Relaxed structures from a DFT study of these cases:
- W on Ga's site with added H near the interface of amorphous HfO2 on amorphous InGa3Zn2O8
- W on Ga's site near the interface of amorphous HfO2 on amorphous InGa3Zn2O8

They can include metastable forms and reference structures, such as a clean host or a free molecule. Learned potentials proposed many of the starting structures, and made any amorphous part.

A periodic cell (Ga29Hf40In10O160WZn20, charge +2, net moment 1 μB), relaxed in HSE06:
260
Lattice="11 0 0 0 11 0 0 0 25.96" pbc="T T T"
O 6.368 8.419 0.062
Ga 0.912 4.983 0.171
O 0.644 1.462 0.463
Ga 1.869 9.403 0.593
O 4.577 5.811 0.748
O 4.428 10.987 0.662
O 0.664 8.042 0.801
O 3.507 8.508 0.924
Zn 4.869 1.902 0.967
O 10.319 5.914 0.954
In 9.747 2.479 1.07
O 7.751 10.002 1.4
O 1.886 5.615 1.662
O 7.268 5.889 1.743
Zn 7.341 0.892 1.809
Zn 7.158 7.985 1.842
In 9.808 9.864 1.946
O 1.022 10.391 1.958
O 3.215 1.988 2.087
Zn 5.783 4.601 2.074
Ga 4.594 9.803 2.114
Ga 1.431 1.341 2.196
O 6.271 2.649 2.163
Zn 2.709 3.865 2.308
Ga 0.54 6.84 2.301
In 3.518 6.828 2.443
O 9.133 7.824 2.403
O 9.415 0.927 2.513
O 8.953 3.728 2.522
O 0.847 3.155 2.592
Ga 8.988 5.596 2.576
O 5.315 8.119 2.847
O 5.818 0.089 3.036
O 1.745 7.907 3.204
O 4.176 4.777 3.277
O 3.381 10.214 3.442
Zn 7.619 2.927 3.641
O 10.684 5.797 3.571
Zn 4.092 1.063 3.667
Ga 1.564 9.735 3.731
O 1.2 0.766 4.087
Ga 0.384 4.167 4.083
O 10.263 9.689 4.111
O 8.269 6.026 4.33
In 10.094 0.858 4.548
Ga 6.744 10.655 4.54
In 9.057 7.948 4.558
O 3.68 6.878 4.686
Ga 5.519 7.859 4.709
O 7.13 8.896 4.724
O 8.011 0.988 4.97
O 10.328 3.002 5.07
O 6.701 3.595 5.129
Ga 3.67 4.997 5.075
O 3.688 2.066 5.194
O 1.852 4.624 5.169
O 1.648 9.324 5.566
Ga 7.344 5.199 5.657
O 5.991 6.421 5.723
Ga 2.779 7.966 5.865
O 5.828 0.22 6.038
In 1.949 1.321 6.014
Zn 5.174 2.803 6.14
O 4.545 8.671 6.281
O 9.745 7.837 6.521
Zn 10.955 9.36 6.507
O 10.808 0.395 6.555
Ga 7.447 1.119 6.783
O 4.222 4.449 6.766
Ga 10.437 3.304 6.876
Ga 4.646 10.329 7.119
Zn 1.684 5.075 7.159
O 1.13 2.682 7.342
O 10.751 5.032 7.348
O 2.105 7.054 7.287
O 2.953 0.032 7.362
O 8.112 5.18 7.358
Zn 5.607 7.175 7.408
O 6.349 2.3 7.623
Ga 9.535 6.385 7.635
O 9.098 2.285 7.657
O 8.261 10.715 7.717
Ga 9.886 0.555 8.233
O 7.077 7.713 8.492
O 0.15 9.802 8.543
Ga 4.339 4.343 8.708
O 5.616 10.319 8.697
In 7.713 3.547 8.772
O 4.511 6.517 8.832
Ga 7.286 9.475 8.792
Ga 1.964 10.386 8.789
O 2.518 4.765 9.017
Ga 2.833 7.212 8.963
Zn 1.765 2.762 9.139
O 3.904 2.526 9.204
Zn 5.462 1.314 9.328
O 3.155 9.072 9.283
O 9.881 6.989 9.393
O 6.036 4.536 9.541
Ga 10.158 8.774 9.823
O 1.792 0.794 9.96
O 9.87 0.917 10.081
O 7.17 1.853 10.122
In 6.164 6.58 10.238
O 8.515 9.604 10.208
O 1.813 6.839 10.407
O 0.67 3.6 10.639
O 8.771 4.254 10.641
Ga 4.384 9.586 10.649
Ga 1.987 4.92 10.896
O 4.69 0.331 11.002
Ga 8.215 0.581 11.029
Ga 9.343 6.012 10.978
Zn 0.42 0.144 11.145
O 5.822 8.562 11.088
O 0.386 9.136 11.148
In 3.283 1.742 11.281
O 7.857 6.931 11.412
Zn 7.194 3.309 11.606
O 3.297 3.743 11.645
O 4.871 6.077 11.81
In 10.163 2.868 11.971
O 10.758 6.419 12.127
O 3.205 8.794 12.065
W 1.343 7.705 12.161
Ga 7.557 8.638 12.27
O 7.353 10.552 12.377
O 8.293 1.862 12.482
O 2.101 5.888 12.64
Ga 4.47 4.606 12.724
O 10.748 0.854 12.761
Zn 4.831 7.662 12.826
O 2.484 0.794 12.942
O 5.941 3.49 12.994
O 9.221 8.577 13.225
O 1.013 3.339 13.373
O 9.62 4.277 13.497
Zn 2.951 9.994 13.527
Zn 9.962 10.242 13.616
Hf 0.473 5.206 13.734
O 6.62 7.95 13.755
O 1.193 8.342 13.799
Hf 7.051 0.793 14.029
Hf 1.175 1.579 14.266
O 4.325 4.777 14.598
Zn 8.896 7.402 14.685
O 4.181 7.664 14.705
O 5.299 1.631 14.977
O 5.85 10.284 15.02
O 8.477 10.826 14.971
Hf 5.964 3.58 15.124
O 7.76 2.441 15.178
O 0.245 10.817 15.167
O 10.403 2.266 15.317
O 1.707 5.564 15.326
O 10.144 5.933 15.317
O 2.892 10.347 15.373
Hf 9.132 3.994 15.516
O 7.329 5.065 15.47
Hf 5.971 8.336 15.62
O 2.32 2.192 15.768
Hf 3.597 6.207 15.83
Hf 4.572 0.204 16.291
Hf 9.624 0.757 16.263
O 7.859 7.936 16.279
Hf 1.27 9.571 16.464
O 10.734 8.088 16.727
O 2.366 7.715 16.794
Hf 0.547 6.21 16.899
O 5.308 6.691 16.889
O 0.045 4.093 16.98
O 5.532 3.854 17.066
O 4.927 9.326 17.234
Hf 1.867 3.115 17.399
O 8.574 4.338 17.51
O 10.584 10.441 17.565
Hf 6.943 5.557 17.657
O 5.726 0.947 17.822
O 2.304 5.147 17.865
Hf 9.048 8.591 17.866
O 2.472 10.319 17.893
O 9.318 1.81 17.972
O 3.428 2.139 18.246
O 8.09 10.306 18.251
Hf 3.552 8.379 18.491
O 0.849 1.885 18.581
O 8.158 6.931 18.704
Hf 10.074 3.641 18.799
O 10.8 5.923 18.816
Hf 5.277 2.901 18.862
O 1.648 7.882 19.234
Hf 10.03 0.451 19.328
O 6.036 4.907 19.32
Hf 6.657 0.24 19.544
Hf 2.76 0.636 19.507
O 3.889 6.69 19.559
O 10.024 8.577 19.664
O 7.013 2.27 19.816
Hf 1.781 5.879 19.852
O 8.849 4.575 20.086
O 3.631 9.689 20.057
O 4.742 1.114 20.197
O 0.827 4.051 20.187
O 0.836 10.846 20.188
Hf 9.44 6.515 20.417
O 9.945 2.219 20.472
O 4.258 3.58 20.489
O 8.466 0.14 20.6
Hf 0.778 8.9 20.749
O 6.285 9.86 21.041
Hf 4.785 5.476 21.069
O 2.394 1.76 21.212
O 0.36 6.84 21.325
Hf 7.741 3.401 21.371
O 8.172 7.745 21.423
Hf 0.608 2.527 21.537
O 2.708 5.767 21.642
O 6.634 5 21.914
Hf 4.473 9.165 21.906
O 5.365 7.286 22.022
Hf 8.196 9.693 21.998
Hf 4.284 2.159 22.076
O 2.357 8.548 22.097
O 10.319 9.584 22.103
O 9.078 5.572 22.357
O 6.304 2.277 22.529
O 4.268 0.072 22.576
O 4.254 4.112 22.915
Hf 7.269 6.71 22.948
O 8.768 2.88 23.021
Hf 1.724 6.858 23.079
O 0.542 3.626 23.165
O 0.467 1.069 23.286
O 7.289 8.734 23.608
O 8.752 10.83 23.663
Hf 9.677 4.5 23.949
Hf 10.764 10.29 23.91
O 0.436 8.315 24.009
O 3.221 1.821 24.1
O 4.322 9.007 24.05
Hf 7.175 2.243 24.439
O 3.182 6.436 24.396
O 0.381 5.892 24.496
O 5.876 6.024 24.496
Hf 3.974 10.947 24.594
O 6.135 0.371 24.685
Hf 1.317 2.287 24.713
O 8.636 6.499 24.651
Hf 4.21 4.556 24.8
O 1.941 10.412 25.026
O 8.095 3.948 25.151
Hf 7.548 10.034 25.254
O 5.485 3.068 25.405
Hf 10.271 7.446 25.415
Hf 4.712 7.533 25.38
O 10.74 3.591 25.567
O 2.395 3.921 25.553
O 9.681 9.458 25.614
Zn 7.296 5.554 25.834
O 8.234 1.306 25.955

A periodic cell (Ga29Hf40In10O160WZn20, charge +1, net moment 2 μB), relaxed in HSE06:
260
Lattice="11 0 0 0 11 0 0 0 25.96" pbc="T T T"
O 6.379 8.418 0.049
Ga 0.913 4.983 0.17
O 0.654 1.462 0.448
Ga 1.876 9.404 0.588
O 4.576 5.812 0.726
O 4.422 10.99 0.652
O 0.688 8.025 0.774
O 10.322 5.913 0.941
O 3.515 8.511 0.912
Zn 4.873 1.903 0.977
In 9.755 2.484 1.076
O 7.752 10.007 1.387
O 1.889 5.609 1.658
O 7.264 5.895 1.74
Zn 7.351 0.897 1.812
Zn 7.16 7.993 1.845
In 9.809 9.868 1.947
O 1.024 10.389 1.942
O 3.214 1.994 2.083
Zn 5.801 4.596 2.099
Ga 4.593 9.807 2.114
Ga 1.433 1.338 2.191
O 6.281 2.647 2.156
Zn 2.708 3.865 2.334
Ga 0.54 6.842 2.293
In 3.519 6.83 2.442
O 9.139 7.826 2.389
O 9.414 0.931 2.507
O 8.944 3.732 2.516
O 0.837 3.155 2.578
Ga 8.982 5.598 2.58
O 5.316 8.118 2.838
O 5.813 0.088 3.029
O 1.744 7.911 3.188
O 4.184 4.788 3.271
O 3.373 10.213 3.434
O 10.682 5.799 3.561
Zn 4.086 1.058 3.672
Zn 7.635 2.899 3.658
Ga 1.552 9.735 3.732
O 1.204 0.768 4.076
Ga 0.382 4.168 4.078
O 10.284 9.688 4.099
O 8.266 6.035 4.327
Ga 6.743 10.659 4.536
In 10.1 0.86 4.553
In 9.066 7.954 4.559
O 3.679 6.886 4.684
Ga 5.521 7.861 4.707
O 7.133 8.897 4.713
O 8.008 1.002 4.961
O 10.318 3.012 5.066
O 6.69 3.606 5.117
O 1.859 4.629 5.149
Ga 3.679 5.004 5.077
O 3.69 2.079 5.187
O 1.649 9.322 5.569
Ga 7.345 5.202 5.654
O 5.985 6.419 5.725
Ga 2.782 7.967 5.876
O 5.835 0.216 6.044
In 1.953 1.326 6.017
Zn 5.174 2.81 6.139
O 4.55 8.669 6.289
O 9.742 7.847 6.529
Zn 10.959 9.365 6.52
O 10.817 0.403 6.561
Ga 7.45 1.125 6.784
O 4.21 4.451 6.777
Ga 10.434 3.312 6.874
Ga 4.65 10.329 7.125
Zn 1.689 5.06 7.152
O 1.14 2.714 7.333
O 10.752 5.042 7.344
O 2.108 7.044 7.292
O 2.961 0.04 7.37
O 8.106 5.186 7.36
Zn 5.609 7.179 7.412
O 6.345 2.303 7.626
Ga 9.534 6.39 7.637
O 9.099 2.289 7.661
O 8.263 10.72 7.727
Ga 9.89 0.561 8.242
O 7.076 7.711 8.507
O 0.144 9.806 8.558
Ga 4.338 4.343 8.717
O 5.612 10.309 8.714
In 7.713 3.552 8.77
O 4.515 6.515 8.842
Ga 7.292 9.476 8.793
Ga 1.964 10.389 8.789
O 2.52 4.772 9.033
Ga 2.832 7.206 8.968
Zn 1.752 2.763 9.14
O 3.898 2.526 9.214
Zn 5.457 1.312 9.323
O 3.153 9.069 9.29
O 9.882 6.984 9.404
O 6.034 4.525 9.568
Ga 10.154 8.771 9.829
O 1.788 0.795 9.97
O 9.858 0.929 10.101
O 7.16 1.848 10.127
In 6.165 6.575 10.246
O 8.507 9.601 10.227
O 1.813 6.847 10.42
O 0.666 3.605 10.648
Ga 4.393 9.588 10.639
O 8.771 4.246 10.656
Ga 1.988 4.92 10.903
O 4.693 0.33 11.017
Ga 8.199 0.573 11.033
Ga 9.344 6.007 10.978
Zn 0.408 0.144 11.143
O 5.818 8.555 11.112
O 0.373 9.136 11.169
In 3.281 1.74 11.276
O 7.857 6.921 11.425
Zn 7.169 3.302 11.593
O 3.292 3.74 11.66
O 4.873 6.076 11.825
In 10.143 2.864 11.956
O 10.753 6.422 12.139
O 3.204 8.794 12.069
W 1.341 7.707 12.169
Ga 7.557 8.634 12.268
O 7.342 10.544 12.39
O 8.272 1.855 12.494
O 2.1 5.889 12.649
Ga 4.464 4.605 12.733
O 10.745 0.857 12.77
Zn 4.828 7.669 12.827
O 2.489 0.804 12.954
O 5.94 3.495 13.005
O 9.218 8.575 13.232
O 1.014 3.345 13.383
O 9.618 4.267 13.504
Zn 2.947 10.001 13.518
Zn 9.967 10.237 13.614
Hf 0.467 5.208 13.734
O 6.634 7.936 13.769
O 1.197 8.349 13.81
Hf 7.051 0.79 14.028
Hf 1.17 1.586 14.262
O 4.316 4.766 14.611
Zn 8.862 7.387 14.673
O 4.186 7.651 14.71
O 5.298 1.625 14.979
O 5.846 10.275 15.021
O 8.475 10.821 14.975
Hf 5.963 3.575 15.126
O 7.758 2.437 15.19
O 0.245 10.818 15.171
O 10.4 2.266 15.326
O 1.702 5.568 15.327
O 10.135 5.933 15.32
O 2.896 10.334 15.372
Hf 9.131 3.99 15.515
O 7.324 5.064 15.473
Hf 5.967 8.329 15.623
O 2.316 2.179 15.778
Hf 3.593 6.198 15.836
Hf 4.568 0.197 16.286
Hf 9.621 0.753 16.263
O 7.85 7.914 16.292
Hf 1.272 9.569 16.459
O 10.734 8.088 16.727
O 2.367 7.714 16.794
Hf 0.541 6.21 16.896
O 5.299 6.691 16.902
O 0.043 4.093 16.98
O 5.529 3.854 17.069
O 4.929 9.324 17.239
Hf 1.862 3.11 17.401
O 8.572 4.336 17.512
O 10.581 10.437 17.566
Hf 6.944 5.558 17.656
O 5.718 0.947 17.821
O 2.306 5.146 17.858
Hf 9.046 8.587 17.865
O 2.474 10.32 17.89
O 9.309 1.803 17.975
O 8.077 10.295 18.241
O 3.421 2.144 18.259
Hf 3.555 8.372 18.487
O 0.832 1.883 18.574
O 8.159 6.927 18.709
Hf 10.072 3.635 18.796
O 10.8 5.923 18.814
Hf 5.277 2.901 18.863
O 1.651 7.882 19.232
Hf 10.041 0.45 19.327
O 6.039 4.906 19.32
Hf 6.66 0.238 19.538
Hf 2.773 0.628 19.51
O 3.887 6.684 19.559
O 10.025 8.578 19.66
O 7.015 2.269 19.811
Hf 1.783 5.877 19.847
O 8.854 4.571 20.085
O 3.64 9.686 20.052
O 4.747 1.112 20.197
O 0.832 4.047 20.174
O 0.847 10.844 20.185
Hf 9.442 6.512 20.416
O 9.948 2.217 20.473
O 4.261 3.579 20.49
O 8.47 0.138 20.589
Hf 0.78 8.896 20.748
O 6.289 9.862 21.036
Hf 4.785 5.473 21.075
O 2.398 1.761 21.206
O 0.363 6.839 21.318
Hf 7.741 3.4 21.369
O 8.178 7.746 21.418
Hf 0.611 2.525 21.535
O 2.705 5.761 21.638
O 6.639 5 21.911
Hf 4.477 9.164 21.906
O 5.369 7.286 22.014
Hf 8.202 9.694 21.994
Hf 4.286 2.161 22.08
O 2.362 8.545 22.089
O 10.325 9.589 22.094
O 9.081 5.574 22.351
O 6.307 2.275 22.521
O 4.269 0.072 22.569
O 4.262 4.118 22.913
Hf 7.274 6.712 22.947
O 8.769 2.882 23.017
Hf 1.726 6.854 23.08
O 0.541 3.63 23.153
O 0.469 1.072 23.274
O 7.294 8.736 23.599
O 8.758 10.83 23.653
Hf 9.676 4.504 23.949
Hf 10.772 10.289 23.907
O 0.434 8.312 23.992
O 4.328 9.009 24.043
O 3.222 1.819 24.087
Hf 7.175 2.243 24.44
O 3.189 6.443 24.382
O 0.382 5.89 24.486
O 5.884 6.028 24.484
O 8.639 6.495 24.643
Hf 3.974 10.946 24.591
O 6.136 0.369 24.674
Hf 1.318 2.292 24.706
Hf 4.216 4.56 24.806
O 1.94 10.405 25.009
O 8.091 3.954 25.143
Hf 7.554 10.039 25.25
O 5.484 3.062 25.394
Hf 10.274 7.447 25.411
Hf 4.718 7.535 25.381
O 2.392 3.928 25.528
O 10.739 3.591 25.557
O 9.687 9.456 25.599
Zn 7.294 5.557 25.835
O 8.241 1.304 25.938

A periodic cell (Ga30Hf40In10O160Zn20), relaxed in r2SCAN:
260
Lattice="11 0 0 0 11 0 0 0 25.96" pbc="T T T"
O 6.269 8.349 0.043
Ga 0.858 4.885 0.153
O 0.589 1.402 0.484
Ga 1.815 9.353 0.565
O 4.402 10.905 0.619
O 4.52 5.751 0.775
O 0.53 8.049 0.843
Zn 4.825 1.812 0.909
O 3.442 8.429 0.886
O 10.283 5.834 0.96
In 9.675 2.382 1.053
O 7.694 9.904 1.4
O 1.847 5.558 1.622
O 7.211 5.811 1.742
Zn 7.287 0.802 1.828
Zn 7.096 7.905 1.815
In 9.781 9.767 1.913
Zn 5.681 4.553 2.023
O 1.018 10.348 1.956
O 3.197 1.93 2.074
O 6.192 2.61 2.135
Ga 4.549 9.743 2.083
Ga 1.41 1.285 2.203
Zn 2.689 3.816 2.284
Ga 0.519 6.774 2.289
In 3.491 6.775 2.45
O 9.06 7.721 2.395
O 9.343 0.842 2.523
O 8.921 3.674 2.499
O 0.848 3.111 2.625
Ga 8.955 5.554 2.561
O 5.282 8.069 2.845
O 5.804 0.038 3.058
O 1.73 7.833 3.199
O 4.118 4.731 3.31
O 3.356 10.161 3.434
Zn 7.529 2.959 3.571
O 10.663 5.748 3.58
Zn 4.088 1.016 3.659
Ga 1.524 9.655 3.732
O 1.169 0.7 4.093
Ga 0.379 4.125 4.117
O 10.3 9.589 4.056
O 8.249 5.945 4.33
In 10.074 0.773 4.572
In 9.075 7.869 4.567
Ga 6.736 10.589 4.569
O 3.671 6.853 4.742
Ga 5.511 7.795 4.712
O 7.13 8.822 4.727
O 8.041 0.833 5.083
O 10.324 2.943 5.087
O 6.694 3.505 5.139
Ga 3.646 4.957 5.122
O 3.676 2.021 5.188
O 1.81 4.658 5.24
O 1.668 9.289 5.583
Ga 7.334 5.12 5.663
O 6.002 6.369 5.743
In 1.951 1.192 6.016
Ga 2.827 7.96 5.963
O 5.825 0.167 6.073
Zn 5.169 2.712 6.168
O 4.604 8.624 6.334
O 9.789 7.754 6.529
O 10.803 0.249 6.599
Zn 0.026 9.232 6.634
O 4.264 4.392 6.778
Ga 7.456 0.968 6.893
Ga 10.458 3.24 6.9
Zn 1.603 5.194 7.187
Ga 4.692 10.271 7.195
O 1.143 2.587 7.32
O 10.698 4.979 7.409
O 8.081 5.145 7.374
O 2.108 7.141 7.424
Zn 5.755 7.187 7.428
O 2.998 10.981 7.395
O 6.358 2.232 7.65
O 9.124 2.193 7.664
Ga 9.484 6.375 7.72
O 8.251 10.62 7.934
Ga 9.908 0.463 8.281
O 7.277 7.638 8.5
O 0.273 9.675 8.642
Ga 4.345 4.455 8.719
In 7.764 3.5 8.762
O 4.624 6.483 8.814
O 5.656 10.312 8.76
Ga 2.061 10.302 8.855
O 2.463 4.919 8.975
Zn 1.858 2.653 9.064
Ga 2.932 7.158 9.113
Ga 7.299 9.367 9.142
O 3.911 2.651 9.242
O 3.304 9.037 9.323
Zn 5.512 1.399 9.355
O 10.038 6.916 9.46
O 6.089 4.504 9.591
O 1.933 0.736 9.98
Ga 10.394 8.666 10.018
O 9.962 0.829 10.105
O 7.279 1.831 10.128
In 6.359 6.555 10.239
O 8.725 9.44 10.431
O 0.824 3.329 10.582
O 8.894 4.176 10.575
Ga 4.592 9.746 10.594
O 2.135 6.857 10.724
Ga 1.733 4.977 10.798
O 6.174 8.742 10.812
O 4.775 0.524 10.974
Ga 9.512 5.882 11.031
Ga 8.357 0.638 11.115
Zn 0.545 0.156 11.159
In 3.31 1.939 11.317
O 0.537 9.117 11.404
Zn 7.33 3.32 11.544
O 8.027 6.826 11.528
O 3.221 4.042 11.638
O 4.95 6.399 11.754
O 0.168 5.701 11.853
In 10.316 2.922 12.056
O 3.573 9.055 12.089
Ga 1.942 8.005 12.279
Ga 7.829 8.713 12.254
O 7.455 10.613 12.416
O 8.419 1.938 12.519
Ga 4.566 4.844 12.539
O 10.933 0.891 12.775
O 6.085 3.825 12.802
Zn 5.079 7.922 12.848
O 2.733 0.911 13.001
O 9.35 8.394 13.341
O 1.168 3.4 13.4
O 2.267 6.532 13.475
Zn 10.675 9.738 13.47
O 9.726 4.358 13.562
Zn 3.179 10.068 13.728
Hf 0.652 5.261 13.836
O 6.736 8.192 13.809
O 1.415 8.995 13.999
Hf 7.139 0.852 14.068
Hf 1.329 1.581 14.248
O 4.524 5.047 14.408
Zn 8.397 7.177 14.571
O 4.2 8.268 14.628
O 5.397 2.007 14.683
Hf 6.181 3.884 14.913
O 7.915 2.588 15.147
O 5.703 10.628 15.083
O 8.397 10.846 15.126
O 0.261 10.994 15.192
O 7.57 5.382 15.259
Hf 3.49 6.524 15.309
O 10.646 2.432 15.386
O 10.429 5.958 15.37
O 2.682 2.323 15.603
Hf 9.33 4.098 15.576
O 2.94 10.685 15.551
O 1.895 5.19 15.689
Hf 5.86 8.714 15.79
Hf 4.406 0.986 16.1
Hf 9.665 0.877 16.171
Hf 1.239 9.575 16.256
O 7.679 7.903 16.386
O 5.181 6.791 16.557
O 2.364 7.698 16.715
O 10.757 8.102 16.776
O 5.689 3.978 16.866
O 10.991 4.176 17.104
Hf 0.652 6.287 17.054
Hf 1.895 3.327 17.162
O 8.481 4.476 17.461
Hf 6.907 5.826 17.475
O 10.394 10.463 17.494
O 5.762 1.159 17.638
O 5.011 9.413 17.567
Hf 9.027 8.632 17.802
O 9.277 1.857 17.923
O 2.166 10.229 17.921
O 3.482 2.199 17.966
O 2.255 5.057 18.261
O 7.973 10.29 18.288
O 0.999 2.039 18.441
Hf 3.442 8.532 18.498
Hf 5.275 3.041 18.688
O 8.123 6.992 18.715
Hf 9.938 3.665 18.817
O 10.648 5.903 18.861
O 5.848 5.16 19.102
O 1.604 7.651 19.233
Hf 9.714 0.375 19.278
Hf 2.505 0.781 19.316
Hf 6.41 0.194 19.396
O 9.994 8.639 19.619
O 6.876 2.277 19.723
O 4.302 7.437 19.921
O 4.552 1.07 20.005
Hf 1.475 5.677 20.02
O 8.663 4.59 20.074
O 3.06 9.788 20.135
O 0.553 0.014 20.195
O 9.716 2.163 20.407
O 4.331 3.618 20.417
O 0.468 3.984 20.398
Hf 9.315 6.52 20.42
O 8.18 0.154 20.605
Hf 0.825 8.962 20.611
Hf 4.815 5.621 20.897
O 6.083 9.768 20.925
O 2.266 1.827 21.114
Hf 7.65 3.291 21.311
O 0.238 6.85 21.37
O 8.022 7.706 21.399
Hf 0.385 2.267 21.556
O 2.731 5.828 21.552
Hf 4.318 9.01 21.735
O 6.561 4.958 21.816
Hf 4.181 2.098 21.943
Hf 8.036 9.652 21.947
O 10.211 9.512 22.04
O 2.197 8.53 22.145
O 5.314 7.189 22.218
O 9.012 5.547 22.386
O 6.211 2.205 22.474
O 4.157 10.983 22.468
O 4.08 3.947 22.904
O 8.72 2.772 22.956
Hf 7.19 6.634 22.979
Hf 1.626 6.834 23.061
O 0.453 3.461 23.161
O 0.373 0.941 23.266
O 7.239 8.666 23.607
O 8.637 10.79 23.619
Hf 10.637 10.168 23.846
Hf 9.629 4.39 23.901
O 0.348 8.226 24.027
O 4.231 8.909 23.972
O 3.128 1.709 24.053
Hf 7.107 2.127 24.373
O 3.084 6.333 24.383
O 0.302 5.801 24.481
O 5.808 5.882 24.517
Hf 3.922 10.85 24.485
O 6.055 0.279 24.605
Hf 1.262 2.172 24.698
Hf 4.134 4.444 24.736
O 8.532 6.436 24.705
O 1.874 10.35 24.994
O 8.028 3.842 25.087
Hf 7.463 9.951 25.246
Hf 4.626 7.447 25.312
O 5.431 2.961 25.352
Hf 10.181 7.347 25.423
O 10.663 3.512 25.56
O 2.332 3.806 25.552
O 9.569 9.372 25.57
Zn 7.223 5.41 25.845
O 8.133 1.206 25.95
